First-principles data

| compound | symmetry | system | method | remark | result |
|---|---|---|---|---|---|
| diamond cubic elemental silicon | Fd-3m | carbon-hydrogen pair (C_i–H_i), charge +1, Cs symmetry, local vibrational mode: the 3rd highest of 7, a bend or wag of H across its bond to C | RPBE at r2SCAN's lattice | - | vibrational wavenumber in the harmonic approximation using a cell with 64 sites and a single k point 930 1/cm |
| a-SiO2 surface at a coverage of 4.1 OH/nm² | - | band of the wag of CH2 bonded to C and N (2 modes per cell) at the reacting site after the step O-H* + O-Hf(NEtMe)3* → (O)2Hf(NEtMe)2* + HNEtMe (earlier: Hf(NEtMe)4 binds at O-H and loses NEtMe as HNEtMe), computational cell 1.5 nm² in area | rev-vdW-DF2 | such values missed their lab check in r2SCAN+rVV10; one small patch, and a learned potential made the glass; the product may have lower forms | intensity-weighted band center in the harmonic approximation 1328 1/cm |
| (0001) face of beta-Si3N4 carrying 6.0 NH2 sites and 6.0 NH sites per nm² | - | band of the antisymmetric Si-N stretch of N bonded to Hf and two Si (one mode per cell) at the reacting site after the step N-HfCl3* + NH3 → N-HfCl2(NH2)* + HCl (earlier: HfCl4 binds at N-H and loses Cl as HCl), computational cell 1.5 nm² in area | DFT-PBEsol | such values missed their lab check in r2SCAN+rVV10; the product may have lower forms | vibrational frequency in the harmonic approximation 1051 1/cm |
| wurtzite gallium mononitride | - | phosphorus at the nitrogen position (P_N), charge 0, C3v symmetry, local vibrational mode: the highest of 2, 2-fold degenerate, in a phonon gap | PBEsol at r2SCAN's lattice | its lab check passed, but had no case like this | vibrational frequency in the harmonic approximation 466 1/cm |
| HfO2(001) (monoclinic, hydroxylated, 7.6 bridging OH/nm²) | - | band of the rock of CH3 bonded to Si (mixed with the antisymmetric Si-C stretch of CH3 bonded to Si; the 3rd highest in wavenumber of 3 such; 2 modes per cell) at the reacting site after the step O-H* + SiMe3(NMe2) → O-SiMe3* + HNMe2, computational cell 1.1 nm² in area | DFT-PBEsol | such values missed their lab check in r2SCAN+rVV10; the product may have lower forms | intensity-weighted band center in the harmonic approximation 650 1/cm |
| hydroxyl-terminated α-Al2O3(0001) (15.3 μ-OH/nm²) | - | band of the C-H stretch of CH bonded to two C (the lower in wavenumber of 2 such; 2 modes per cell) at the reacting site after the step O-H* + Hf(MeCp)2Me(OMe) → O-Hf(MeCp)2(OMe)* + CH4, computational cell 1.4 nm² in area | r2SCAN+rVV10 | such values missed their lab check in r2SCAN+rVV10; the product may have lower forms | intensity-weighted band center in the harmonic approximation 3172 1/cm; Morse-estimated fundamental ν01 3045 1/cm; harmonic frequency ω of the deuterated analog (D for H) 2345 1/cm |